Computed values

Mo substituting for W in an isolated 2H-WSe2 monolayer biaxially compressed by 2% by HSE06 hybrid DFT (remark: a lower bound, as the guest's own compounds aren't counted; not checked against measurements) => E_form of the neutral defect, W-rich, Mo reference: bcc bulk -0.39 eV, E_form of the neutral defect, Se-rich, Mo reference: bcc bulk -2.29 eV